Simulation summary

Within DFT-r2SCAN, hexagonal Hg2La (P6/mmm, No. 191) is found to have an average Bader volume of La of 23.7 Å3 and an average Bader volume of Hg of 28.0 Å3.
Within DFT-r2SCAN, trigonal CdMgEuAs2 (P3m1, No. 156) is found to have an average Bader volume of Eu of 21.1 Å3, an average Bader volume of Mg of 7.0 Å3, an average Bader volume of Cd of 22.5 Å3 and an average Bader volume of As of 36.2 Å3.
MgCoSi3 (Cmmm) was studied in DFT-r2SCAN, where its average Bader volume of Mg equals 6.0 Å3, its average Bader volume of Co equals 16.7 Å3 and its average Bader volume of Si equals 17.7 Å3.
Within DFT-r2SCAN, tetragonal Fe2Mn2V2GeSi (P-4m2, No. 115) is found to have an average Bader volume of V of 9.0 Å3, an average Bader volume of Mn of 11.1 Å3, an average Bader volume of Fe of 11.6 Å3, an average Bader volume of Ge of 13.3 Å3 and an average Bader volume of Si of 12.3 Å3.
triclinic CoNa3Cl6 (P-1, No. 2) was studied in r2SCAN+U, where its average Bader volume of Na equals 9.6 Å3, its average Bader volume of Co equals 9.4 Å3 and its average Bader volume of Cl equals 33.1 Å3.
YP3O9 (P21/m) was studied in DFT-r2SCAN, where its average Bader volume of Y equals 12.7 Å3, its average Bader volume of P equals 2.9 Å3 and its average Bader volume of O equals 17.7 Å3.
triclinic Rb2Al2O9P2 (P-1, No. 2) was studied in DFT-r2SCAN, where its average Bader volume of Rb equals 27.7 Å3, its average Bader volume of Al equals 3.5 Å3, its average Bader volume of P equals 2.8 Å3 and its average Bader volume of O equals 18.2 Å3.
KLaSiTe4 (P21) was studied in r2SCAN+rVV10, where its average Bader volume of K equals 23.1 Å3, its average Bader volume of La equals 23.8 Å3, its average Bader volume of Si equals 15.1 Å3 and its average Bader volume of Te equals 46.9 Å3.
tetragonal MgRb2Br4 (I4/mmm, No. 139) was studied in r2SCAN+rVV10, where its average Bader volume of Rb equals 29.3 Å3, its average Bader volume of Mg equals 5.8 Å3 and its average Bader volume of Br equals 40.7 Å3.
triclinic ScCsH2As2O8 (P-1, No. 2) was studied in DFT-r2SCAN, where its average Bader volume of Cs equals 36.8 Å3, its average Bader volume of Sc equals 8.4 Å3, its average Bader volume of H equals 1.5 Å3, its average Bader volume of As equals 7.7 Å3 and its average Bader volume of O equals 16.7 Å3.
tetragonal IrNiSrSi2 (I-4m2, No. 119) was studied in DFT-r2SCAN, where its average Bader volume of Sr equals 16.9 Å3, its average Bader volume of Ni equals 14.0 Å3, its average Bader volume of Ir equals 24.4 Å3 and its average Bader volume of Si equals 15.7 Å3.
hexagonal AlTi5 (P-62m, No. 189) was studied in DFT-r2SCAN, where its average Bader volume of Ti equals 16.0 Å3 and its average Bader volume of Al equals 21.3 Å3.
Within DFT-r2SCAN, Ti12CoIn3 (P4/mmm) is found to have an average Bader volume of Ti of 15.0 Å3, an average Bader volume of Co of 21.5 Å3 and an average Bader volume of In of 28.4 Å3.
W2RhIr5 (Amm2) was studied in DFT-r2SCAN, where its average Bader volume of W equals 12.1 Å3, its average Bader volume of Rh equals 13.6 Å3 and its average Bader volume of Ir equals 15.4 Å3.
monoclinic Ni2Zr2Sc3 (C2/m, No. 12) was studied in DFT-r2SCAN, where its average Bader volume of Sc equals 13.2 Å3, its average Bader volume of Zr equals 24.0 Å3 and its average Bader volume of Ni equals 25.1 Å3.
Zr4CoCu (P4/mcc) was studied in DFT-r2SCAN, where its average Bader volume of Zr equals 18.6 Å3, its average Bader volume of Co equals 18.7 Å3 and its average Bader volume of Cu equals 19.2 Å3.
Within DFT-r2SCAN, orthorhombic Al3Pd (Pnma, No. 62) is found to have an average Bader volume of Pd of 33.1 Å3 and an average Bader volume of Al of 10.6 Å3.
Li4FeN2 (P-1) was studied in DFT-r2SCAN, where its average Bader volume of Li equals 3.6 Å3, its average Bader volume of Fe equals 21.8 Å3 and its average Bader volume of N equals 23.8 Å3.
monoclinic Ba6P3S (P21/c, No. 14) was studied in r2SCAN+rVV10, where its average Bader volume of Ba equals 33.8 Å3, its average Bader volume of P equals 45.6 Å3 and its average Bader volume of S equals 35.9 Å3.
Within DFT-r2SCAN, ZrTi2PtN (P4/mmm) is found to have an average Bader volume of Zr of 12.7 Å3, an average Bader volume of Ti of 10.2 Å3, an average Bader volume of Pt of 29.7 Å3 and an average Bader volume of N of 11.2 Å3.
Within DFT-r2SCAN, tetragonal MgYLa4 (P4/mmm, No. 123) is found to have an average Bader volume of La of 36.3 Å3, an average Bader volume of Y of 36.2 Å3 and an average Bader volume of Mg of 30.2 Å3.
Within DFT-r2SCAN, orthorhombic Ir2YGe4 (Pnma, No. 62) is found to have an average Bader volume of Y of 14.5 Å3, an average Bader volume of Ir of 21.3 Å3 and an average Bader volume of Ge of 15.9 Å3.
rhombohedral Pd9Sc2Ba (R-3m, No. 166) was studied in DFT-r2SCAN, where its average Bader volume of Ba equals 22.6 Å3, its average Bader volume of Sc equals 12.0 Å3 and its average Bader volume of Pd equals 19.0 Å3.
Within DFT-r2SCAN, tetragonal CoCsC4O4 (I-4, No. 82) is found to have an average Bader volume of Cs of 39.5 Å3, an average Bader volume of Co of 13.6 Å3, an average Bader volume of C of 12.5 Å3 and an average Bader volume of O of 20.6 Å3.